## La2AlSb4 (P-4m2), (111) surface, ending in half a plane of Al over La
r²SCAN+rVV10 results
WF: 3.50 eV

## AgCuCdSiS₄ (I4̄, #82), missing S atom (v_S)
HSE results
E(2+/0) - E_VBM: 0.42 eV
E_CBM - E(2+/0): 1.70 eV
acceptor ionization energy (0/−): 1.97 eV
E_CBM - E(0/−): 0.15 eV

## NbS2 (R3m)
r²SCAN+rVV10 results
energy of exfoliation: 22.1 meV/Å²
E_exf per atom: 71 meV/atom
ionization potential (IP) of the isolated layer: 6.33 eV
monolayer electron affinity χ: 6.05 eV

## HgZnS₂ (P4̄m2, #115), Zn-site Li (Li_Zn)
HSE results
E(+/−) - E_VBM: 0.18 eV
E_CBM - E(+/−): 1.36 eV